First-principles data

sublimation Cr2(C11H19N2)4(s) → Cr2(C11H19N2)4(g) (C11H19N2 has SMILES CC(C)(C)c1cc(C(C)(C)C)[n-]n1), P2/c phase, molecular solid, 4 formula units in each primitive cell | r²SCAN+rVV10//rev-vdW-DF2 (remark: the same calculation in rev-vdW-DF2 missed its lab check on differences between like compounds; the crystal's bond lengths may be wrong, to judge by measurements) | sublimation energy at 0 K without ZPE: 199.0 kJ/mol | subl. enthalpy (298 K, ΔE_static − 2RT approximation): 194.1 kJ/mol
solid In(C9H15O2)3 (C9H15O2 has SMILES CCCCC(C(C)=O)=C(C)[O-]), molecular solid in P-1, primitive cell of 2 formula units, assumed to pack like the corresponding cobalt compound | r²SCAN-D4//rev-vdW-DF2 (remark: the same calculation in rev-vdW-DF2 missed its lab check on differences between like compounds) | sublimation energy at 0 K without ZPE: 174.1 kJ/mol | subl. enthalpy (298 K, ΔE_static − 2RT approximation): 169.2 kJ/mol | static sublimation energy (D4 dispersion term only): 109.1 kJ/mol
sublimation Hf2(C8H14NO2)2(OiPr)6(s) → Hf2(C8H14NO2)2(OiPr)6(g) (C8H14NO2 has SMILES COCCN=C(C)C=C(C)[O-]), hypothetical molecular solid isotypic with the zirconium analogue, P-1, Z(primitive) = 1 | PBE0-D4//rev-vdW-DF2 (remark: the same calculation in rev-vdW-DF2 missed its lab check on differences between like compounds) | sublimation energy at 0 K without ZPE: 153.6 kJ/mol | ΔH_sub(298 K): 150.8 kJ/mol | static sublimation energy (D4 dispersion term only): 196.8 kJ/mol
solid Tm(C17H29)2(BH4) (C17H29 has SMILES CC(C)(C)c1cc(C(C)(C)C)[c-](C(C)(C)C)c1), C2/c phase, molecular solid, 2 formula units in each primitive cell | PBE0-D4//rev-vdW-DF2 (remark: the same calculation in rev-vdW-DF2 missed its lab check on differences between like compounds) | sublimation energy at 0 K without ZPE: 127.7 kJ/mol | subl. enthalpy (298 K, ΔE_static − 2RT approximation): 122.7 kJ/mol | static sublimation energy (D4 dispersion term only): 160.3 kJ/mol
solid Sr(C2H12B2N)2(dme) (C2H12B2N has SMILES [BH3-][N+]([BH3-])(C)C), molecular solid in P-1, primitive cell of 4 formula units, assumed to pack like the corresponding calcium compound | r²SCAN-D4//rev-vdW-DF2 (remark: the same calculation in rev-vdW-DF2 missed its lab check on differences between like compounds) | sublimation energy at 0 K without ZPE: 109.9 kJ/mol | subl. enthalpy (298 K, ΔE_static − 2RT approximation): 105.0 kJ/mol | static sublimation energy (D4 dispersion term only): 61.6 kJ/mol
solid In(C8H13O3)3 (C8H13O3 has SMILES CC([O-])=CC(=O)OC(C)(C)C), molecular solid in P21/c, primitive cell of 4 formula units, assumed to pack like the corresponding iron compound | rev-vdW-DF2 (remark: this method missed its lab check on differences between like compounds; this functional's sublimation energies depend on the pseudopotentials) | sublimation energy at 0 K without ZPE: 163.3 kJ/mol | subl. enthalpy (298 K, ΔE_static − 2RT approximation): 158.3 kJ/mol | static sublimation energy without molecular relaxation: 172.3 kJ/mol | energy change on relaxing an isolated molecule from its crystal geometry: -9.0 kJ/mol
sublimation Os2(C5Me5)2H4(s) → Os2(C5Me5)2H4(g), P2/c phase, molecular solid, 2 formula units in each primitive cell | rev-vdW-DF2 (remark: this method missed its lab check on differences between like compounds; this functional's sublimation energies depend on the pseudopotentials) | sublimation energy at 0 K without ZPE: 137.8 kJ/mol | ΔH_sub(298 K): 137.9 kJ/mol | static sublimation energy without molecular relaxation: 145.2 kJ/mol | energy change on relaxing an isolated molecule from its crystal geometry: -7.4 kJ/mol
solid In(C8H18PS2)3 (C8H18PS2 has SMILES CC(C)CP(=S)([S-])CC(C)C), R-3 phase, molecular solid, 2 formula units in each primitive cell | r²SCAN-D4//rev-vdW-DF2 (remark: the same calculation in rev-vdW-DF2 missed its lab check on differences between like compounds) | sublimation energy at 0 K without ZPE: 179.3 kJ/mol | ΔH_sub(298 K): 176.5 kJ/mol | static sublimation energy (D4 dispersion term only): 123.4 kJ/mol
crystalline Mn(C9H9S)(CO)3, P21/m phase, molecular solid, 2 formula units in each primitive cell | r²SCAN-D4//rev-vdW-DF2 (remark: the same calculation in rev-vdW-DF2 missed its lab check on differences between like compounds) | sublimation energy at 0 K without ZPE: 103.4 kJ/mol | ΔH_sub(298 K): 98.2 kJ/mol | static sublimation energy (D4 dispersion term only): 60.6 kJ/mol
solid Ni(C9H21Si2)2 (C9H21Si2 has SMILES C[Si](C)(C)C=C[CH-][Si](C)(C)C), molecular crystal, space group P-1 | r²SCAN-D4//rev-vdW-DF2 (remark: the same calculation in rev-vdW-DF2 missed its lab check on differences between like compounds) | sublimation energy at 0 K without ZPE: 109.0 kJ/mol | ΔH_sub(298 K): 105.9 kJ/mol | static sublimation energy (D4 dispersion term only): 84.3 kJ/mol
sublimation 1/2 Al2(tBu)4(CH5N2)2(s) → AlC9H23N2(g) (CH5N2 has SMILES CN[NH-]), molecular solid in P21/c, primitive cell of 4 formula units, assumed to pack like the corresponding gallium compound | PBE0-D4//rev-vdW-DF2 (remark: the same calculation in rev-vdW-DF2 missed its lab check on differences between like compounds) | sublimation energy at 0 K without ZPE: 158.9 kJ/mol | subl. enthalpy (298 K, ΔE_static − 2RT approximation): 154.0 kJ/mol
the sublimation Ti2(hmds)2(C3H9NSi)2(NMe2)2(s) → Ti2(hmds)2(C3H9NSi)2(NMe2)2(g) (C3H9NSi has SMILES C[Si](C)(C)[N-2]), molecular crystal, space group C2/c, 2 formula units per primitive cell | r²SCAN+rVV10//rev-vdW-DF2 (remark: the same calculation in rev-vdW-DF2 missed its lab check on differences between like compounds) | sublimation energy at 0 K without ZPE: 180.8 kJ/mol | subl. enthalpy (298 K, ΔE_static − 2RT approximation): 175.9 kJ/mol
solid Cr(C20H30Si) (C20H30Si has SMILES Cc1c(C)c(C)[c-]([Si](C)(C)[c-]2c(C)c(C)c(C)c2C)c1C), P-1 phase, molecular solid, 4 formula units in each primitive cell | r²SCAN-D4//rev-vdW-DF2 (remark: the same calculation in rev-vdW-DF2 missed its lab check on differences between like compounds) | sublimation energy at 0 K without ZPE: 113.8 kJ/mol | subl. enthalpy (298 K, ΔE_static − 2RT approximation): 108.8 kJ/mol | static sublimation energy (D4 dispersion term only): 80.2 kJ/mol
solid Sn(C8H16NS2)2(C6H5)2 (C8H16NS2 has SMILES CCCCCCN(C)C(=S)[S-], C6H5 has SMILES [c-]1ccccc1), C2/c phase, molecular solid, 6 formula units in each primitive cell | r²SCAN+rVV10//rev-vdW-DF2 (remark: the same calculation in rev-vdW-DF2 missed its lab check on differences between like compounds) | sublimation energy at 0 K without ZPE: 234.0 kJ/mol | subl. enthalpy (298 K, ΔE_static − 2RT approximation): 229.0 kJ/mol
solid Al2Co(acac)4(OiPr)4, C2/c phase, molecular solid, 2 formula units in each primitive cell | rev-vdW-DF2 (remark: this method missed its lab check on differences between like compounds; this functional's sublimation energies depend on the pseudopotentials) | sublimation energy at 0 K without ZPE: 193.0 kJ/mol | subl. enthalpy (298 K, ΔE_static − 2RT approximation): 188.0 kJ/mol | static sublimation energy without molecular relaxation: 201.3 kJ/mol | energy change on relaxing an isolated molecule from its crystal geometry: -8.4 kJ/mol
solid C6H18Cl2NSbSi2 (SMILES C[Si](C)(C)[N]([Sb]([Cl])[Cl])[Si](C)(C)C), molecular crystal, space group P-1, 4 formula units per primitive cell | rev-vdW-DF2 (remark: this method missed its lab check on differences between like compounds; this functional's sublimation energies depend on the pseudopotentials) | sublimation energy at 0 K without ZPE: 105.7 kJ/mol | subl. enthalpy (298 K, ΔE_static − 2RT approximation): 100.7 kJ/mol | static sublimation energy without molecular relaxation: 120.3 kJ/mol | energy change on relaxing an isolated molecule from its crystal geometry: -14.6 kJ/mol
solid Fe(C16H22Si2) (C16H22Si2 has SMILES C=C([Si](C)(C)[c-]1cccc1)[Si](C)(C)[c-]1cccc1), P21/c phase, molecular solid, 4 formula units in each primitive cell | rev-vdW-DF2 (remark: this method missed its lab check on differences between like compounds; this functional's sublimation energies depend on the pseudopotentials) | sublimation energy at 0 K without ZPE: 113.9 kJ/mol | subl. enthalpy (298 K, ΔE_static − 2RT approximation): 109.0 kJ/mol | static sublimation energy without molecular relaxation: 117.9 kJ/mol | energy change on relaxing an isolated molecule from its crystal geometry: -4.0 kJ/mol
solid Er(C11H24N3)(C5H5)2 (C11H24N3 has SMILES CC(C)[N-]C(=NC(C)(C)C)NC(C)C), Pbca molecular crystal, 8 f.u. per primitive cell | rev-vdW-DF2 (remark: this method missed its lab check on differences between like compounds; this functional's sublimation energies depend on the pseudopotentials) | sublimation energy at 0 K without ZPE: 139.1 kJ/mol | subl. enthalpy (298 K, ΔE_static − 2RT approximation): 134.1 kJ/mol | static sublimation energy without molecular relaxation: 143.4 kJ/mol | energy change on relaxing an isolated molecule from its crystal geometry: -4.4 kJ/mol
sublimation 1/4 Mg4(OiPr)4(Me)4(s) → MgC4H10O(g), P2/c phase, molecular solid, 2 formula units in each primitive cell | PBE0-D4//rev-vdW-DF2 (remark: the same calculation in rev-vdW-DF2 missed its lab check on differences between like compounds) | sublimation energy at 0 K without ZPE: 233.3 kJ/mol | ΔH_sub(298 K): 228.0 kJ/mol
the sublimation 1/2 Al2(C11H23NO3)2(Me)2(s) → AlC12H26NO3(g) (C11H23NO3 has SMILES COCCN(CC(C)(C)[O-])CC(C)(C)[O-]), molecular crystal, space group P-1, 1 formula unit per primitive cell | r²SCAN-D4//rev-vdW-DF2 (remark: the same calculation in rev-vdW-DF2 missed its lab check on differences between like compounds) | sublimation energy at 0 K without ZPE: 184.4 kJ/mol | ΔH_sub(298 K): 177.5 kJ/mol
solid Cr(C11H10)(CO)3 (C11H10 has SMILES C1=CC2CC1c1ccccc12), Pna2_1 molecular solid, Z = 4 | r²SCAN-D4//rev-vdW-DF2 (remark: the same calculation in rev-vdW-DF2 missed its lab check on differences between like compounds) | sublimation energy at 0 K without ZPE: 111.5 kJ/mol | ΔH_sub(298 K): 105.4 kJ/mol | static sublimation energy (D4 dispersion term only): 61.0 kJ/mol
sublimation of 2 CdBr2(s) to Cd2Br4(g), layered structure, space group R-3m, 1 formula unit per primitive cell | rev-vdW-DF2 (remark: this method missed its lab check on differences between like compounds; the volume may be wrong, to judge by measurements; this functional's sublimation energies depend on the pseudopotentials) | sublimation energy at 0 K without ZPE: 229.1 kJ/mol | ΔH_sub(298 K): 224.3 kJ/mol
solid Cr(C13H15)2 (C13H15 has SMILES CC(C)(C)[c-]1ccc2ccccc21), P21/c phase, molecular solid, 2 formula units in each primitive cell | r²SCAN+rVV10//rev-vdW-DF2 (remark: the same calculation in rev-vdW-DF2 missed its lab check on differences between like compounds) | sublimation energy at 0 K without ZPE: 149.4 kJ/mol | ΔH_sub(298 K): 145.5 kJ/mol
solid Hf(C14H25N2)2(NMe2)2 (C14H25N2 has SMILES CC(=NC1CCCCC1)[N-]C1CCCCC1), molecular solid in P21/c, primitive cell of 4 formula units, assumed to pack like the corresponding zirconium compound | r²SCAN-D4//rev-vdW-DF2 (remark: the same calculation in rev-vdW-DF2 missed its lab check on differences between like compounds) | sublimation energy at 0 K without ZPE: 155.2 kJ/mol | subl. enthalpy (298 K, ΔE_static − 2RT approximation): 150.2 kJ/mol | static sublimation energy (D4 dispersion term only): 115.7 kJ/mol